Simulation summary

MgFeTi4O10 [Amm2], (010) surface
functional: r²SCAN+U
adsorption energy of H2O at a cation site: -1.02 eV
adsorption energy of CO at a cation site: -0.39 eV
adsorption energy difference (CO minus H2O) at a metal or metalloid cation site: 0.63 eV

calcium lead oxide (CaPbO2) [Pmmn, orthorhombic]
functional: r²SCAN+rVV10
average volume per atom: 18.5 Å3/atom

Pb4SBr6 [Cm, monoclinic]
functional: r²SCAN+rVV10
magnetic moment per atom: 0.00 Bohr magnetons per atom

barium zinc arsenide (Ba2ZnAs2) [Ibam, orthorhombic], temperature: 300, doping: 20
functional: r²SCAN
n-type N_v*K* at 300 K and a carrier density of 10²⁰ cm⁻³: 1.3
best-to-worst-axis S²σ ratio at 300 K, at the electron concentration that maximises the best-axis S²σ: 6.5
complexity factor (p-type, 10²⁰ carriers/cm³, 300 K): 7.8
best-to-worst-axis S²σ ratio at 300 K, at the hole concentration that maximizes the best-axis S²σ: 21.6

Cu2MgSiS4 [I-42m]
functional: HSE06
computed min. direct gap: 2.98 eV
lab value: Cu2MgSiS4 (orthorhombic, Pmn21): band gap 3.2 eV

RbGe3As3 [Pnma, orthorhombic]
functional: r²SCAN+rVV10, with faces that a learned potential relaxed and DFT didn't
E_form of a 5 nm particle from MLFF-relaxed slabs not re-relaxed in DFT: -0.140 eV/atom

RbIn7 intermetallic [R-3m, rhombohedral]
functional: r²SCAN
ΔH_f: -0.15 eV/atom

Hf3AlC2 MAX phase [P63/mmc], interstitial P
functional: r²SCAN
single-atom phosphorus binding energy in the host: 1.38 eV
relaxation volume of one P interstitial: -0.4 Å3
M_tot(host cell + one P atom) − M_tot(host cell): 0.00 μB

tetragonal zircon BiVO4 [I41/amd], ion: Li, by: interstitial, directions: 1
functional: HSE06 (on a learned potential's structures, which DFT didn't relax again where its forces were small, with any size correction from that potential's own relaxations, and in HSE06's lattice)
HSE06-calculated migration energy E_m of Li_i along the easiest route: 0.04 eV

MnTa2Te6 [C2/m]
functional: r²SCAN+rVV10
ΔH_f: -0.40 eV/atom

lanthanum osmium oxide (La5Os2O12) [C2/m, monoclinic]
functional: r²SCAN
largest atom-resolved magnetic moment: 0.69 μB
magnetisation μ_0M: 0.00 T
magnetic energy difference ΔE = E_other − E_FM (lowest-energy other order): -36 meV per magnetic atom

PbCu2SiS4 [P3_221, trigonal]
functional: GGA-PBEsol
bulk modulus: 66 GPa

In2S3 [I41/amd], Zr on In's site
functional: a hydrogen-like model (on r²SCAN's band mass)
remark: a hydrogen-like estimate
HSE06 donor ionization energy: 0.02 eV
deepest defect transition level measured from the nearer of the VBM and CBM (HSE06): 0.02 eV

Cu2BeGeTe4 [I-42m, tetragonal]
functional: HSE06+D3
computed min. direct gap: 0.47 eV
computed E_gap with SO coupling: 0.00 eV
calculated density: 6.11 g/cm^3
E_compound − E_competing phases: 28 meV/atom

Ba3OSe2 [C2/c, monoclinic]
functional: r²SCAN+U ΔSCF, scaled to measurement
estimated energy of the first Ce³⁺ 4f–5d absorption band: 2.51 eV

Mn5Co6Al intermetallic [Cmmm, orthorhombic], (110) slab
functional: r²SCAN
surface energy σ: 2.40 J/m^2

hcp Tm [P6_3/mmc, hexagonal], (10-12) slab
functional: r²SCAN
work function φ: 2.89 eV
lab value: Tm (hcp, P63/mmc): work function 3.12 eV (thermionic)

Cu2B2SeS3 [C2, monoclinic]
functional: r²SCAN
calculated density: 4.57 g/cm^3
E_compound − E_competing phases: 21 meV/atom
atomisation energy per atom: 4.31 eV/atom

Ca8ZnFe6SnSi16O48 [C2]
functional: r²SCANh
energy gap at the r²SCANh level: 2.67 eV

Al4SiC4 [Pnma, orthorhombic]
functional: r²SCAN
calculated density: 3.04 g/cm^3
atomisation energy per atom: 5.70 eV/atom
lab value: Al4SiC4 (hexagonal, P63mc): density 3.03 g/cm³

Zn4Fe4Rh3VO16 [C2/m, monoclinic]
functional: r²SCAN+U
largest atom-resolved magnetic moment: 4.00 μB
magnetisation μ_0M: 0.08 T
magnetic energy difference ΔE = E_other − E_FM (lowest-energy other order): -29 meV per magnetic atom

SrCa7Ce8Re8H48 [F-43m, cubic]
functional: r²SCAN
average volume per atom: 11.2 Å3/atom

NaV3O8 [P21/m], (10-1) surface
functional: r²SCAN
ionization potential: 6.21 eV

cadmium zinc telluride (CdZn2Te3) [Cc, monoclinic]
functional: derived from HSE06, and from the study of doping limits (r²SCAN+rVV10, against HSE06's band edges)
width of the Fermi-level window between the doping limits: 2.27 eV